DFT results

amorphous InGaZnO₄ with a low mass density of 5.24 g cm⁻³, In atom (neighbours O at 2.08, 2.09, 2.10 and 2.33 Å; nearest metal Zn at 3.01 Å; 1.84 Å from the defect) with the most spin in its sphere at an O vacancy (charge +1; the missing O was bonded to 2 In and 2 Zn; nearest metals In at 1.8 Å, In at 2.1 Å, Zn at 2.2 Å, Zn at 2.3 Å and Ga at 3.4 Å) | r2SCAN (remark: not checked against measurements; a learned potential made the glass; this method's Ga and In couplings were 30 to 70% too small in two measured radicals; the isotropic part lacks core polarization; this form is never the stable one in HSE06) | ¹¹⁵In Fermi contact hyperfine coupling 3239 MHz | smallest-magnitude principal value of the ¹¹⁵In hyperfine tensor 3139 MHz | middle eigenvalue of the In-115 hyperfine matrix (ordered by magnitude) 3142 MHz | largest-magnitude principal value of the ¹¹⁵In hyperfine tensor 3437 MHz